Calculations on the reaction O-H* + Ru(tmm)(CO)3 → O-Ru(CO)3(tmm·H)* (Ru(tmm)(CO)3 = tricarbonyl(trimethylenemethane)ruthenium) at a full inhibitor layer of butanethiol (bound by BuSH + OH* → C4H9S* + H2O; 2.7 per nm²), less one molecule per cell, on a-TiO2 with a surface OH coverage of 4.1 per nm² (supercell area 1.46 nm², p_gas = 10 Pa) with transition-state theory on rev-vdW-DF2//r2SCAN+rVV10 (remark: not checked against measurements; one patch of a glass that a learned potential made; with estimated vibrations) yield a decadic logarithm of the rate coefficient in s⁻¹ for reaction out of the adsorbed state at 250 °C of 4.0.

Calculations on Os on Ga's site in wurtzite GaN in P63mc (net spin 0 μB at charge +1 and 1 μB at charge 0) with hybrid DFT (HSE06) (remark: such barriers missed their lab check, and real ones can be far lower) yield a classical electron trapping barrier from configuration-coordinate potential energy curves, defect charge +1 before capture of 0.03 eV, a Marcus-theory energy barrier to electron capture, initial charge +1 of 0.03 eV, a hole capture barrier Eb (classical, CCD, initial charge state q = 0) of 2.11 eV and a Marcus hole-capture barrier, q = 0 of 1.94 eV.